Calculated properties

[harmonic transition-state theory on RPBE//rev-vdW-DF2] Ta(CH₃)₃(a) → Ta(CH₃)₂(a) + CH₃(a) at the Si-terminated TaSi₂(101̄2) surface: 300 °C reverse rate constant per site at unit coverages, log10(k/s⁻¹) = 4.7
[harmonic transition-state theory on RPBE//rev-vdW-DF2] decomposition of surface-bound Zn(C₂H₅)F to surface-bound Zn(C₂H₅) and fluorine adatom on W(110) (remark: no saddle, as the path falls straight to the products): 300 °C reverse rate constant per site at unit coverages, log10(k/s⁻¹) = 11.0, log10 of the reaction probability per incident gas molecule at 300 °C = 0.0
[harmonic transition-state theory on RPBE//rev-vdW-DF2] decomposition SiH₃F* → SiH₃* + F* over Si-terminated PtSi(011), indexed with b < a < c: 300 °C reverse rate constant per site at unit coverages, log10(k/s⁻¹) = -6.5, log10 of the reaction probability per incident gas molecule at 300 °C = -11.4
[harmonic transition-state theory on r2SCAN+rVV10//rev-vdW-DF2] the reaction Al(CH3)2* + TiBr4* → Al(CH3)2Br* + TiBr3* on Al-terminated γ-TiAl(110) (remark: the same calculation in rev-vdW-DF2 missed its lab check on barriers; the energy of spin polarization is rev-vdW-DF2's; the slab's lower magnetic state isn't used): 300 °C reverse rate constant per site at unit coverages, log10(k/s⁻¹) = 11.4
[harmonic transition-state theory on optB88-vdW//rev-vdW-DF2] Si-Si bond scission in adsorbed Si₂ to give 2 Si* on Mo(321) (remark: the same calculation in rev-vdW-DF2 missed its lab check on barriers): 300 °C reverse rate constant per site at unit coverages, log10(k/s⁻¹) = 8.4
[harmonic transition-state theory on rev-vdW-DF2] Al(CH₃)₃* + ScI₃* → Al(CH₃)₃I* + ScI₂* step on the (111) surface of Al₃Sc with mixed Al/Sc termination (remark: this method missed its lab check on barriers; an adsorbate has partly split; the saddle is only one stage's, and another may be higher; a lower minimum than the products' lies just after the saddle; DFT didn't follow the whole path): 300 °C reverse rate constant per site at unit coverages, log10(k/s⁻¹) = 13.1
[harmonic transition-state theory on optB88-vdW//rev-vdW-DF2] AlI₄* → AlI₃* + I* on the Al-terminated Al₃Ta(110) surface (remark: the same calculation in rev-vdW-DF2 missed its lab check on barriers): 300 °C reverse rate constant per site at unit coverages, log10(k/s⁻¹) = 5.8
[harmonic transition-state theory on RPBE//rev-vdW-DF2] I2(a) → 2 I(a), NiAl(110), Al/Ni termination (remark: no saddle, as the path falls straight to the products; a reactant or product has no intact minimum): 300 °C reverse rate constant per site at unit coverages, log10(k/s⁻¹) = 5.5
[harmonic transition-state theory on r2SCAN+rVV10//rev-vdW-DF2] CHCHCHC* dissociation into CHCHC* and CH* on O-precovered Ru(0001) (11.8 O/nm²), 1.02 nm² cell (remark: the same calculation in rev-vdW-DF2 missed its lab check on clean surfaces' barriers; the layer rearranges into a higher form than its reference, and a lower one may exist): 300 °C reverse rate constant per site at unit coverages, log10(k/s⁻¹) = 5.2
[harmonic transition-state theory on optB88-vdW//rev-vdW-DF2] reaction NH* + O* → OH* + N* on Si-terminated MnP-type RhSi(011) (axes b < a < c) (remark: the same calculation in rev-vdW-DF2 missed its lab check on barriers): 300 °C reverse rate constant per site at unit coverages, log10(k/s⁻¹) = 8.5
[harmonic transition-state theory on RPBE//rev-vdW-DF2] elementary step Si₂H₆_ad → 2 SiH₃_ad on Si-terminated Mo₅Si₃(110) (remark: it probably has a faster way to split; a reactant or product has no intact minimum): 300 °C reverse rate constant per site at unit coverages, log10(k/s⁻¹) = -3.4
[harmonic transition-state theory on RPBE//rev-vdW-DF2] reaction Hhfac* → hfac* + H* on Rh(111), Hhfac: hexafluoroacetylacetone (enol), hfac: hexafluoroacetylacetonate: 300 °C reverse rate constant per site at unit coverages, log10(k/s⁻¹) = 5.3, log10 of the reaction probability per incident gas molecule at 300 °C = -14.2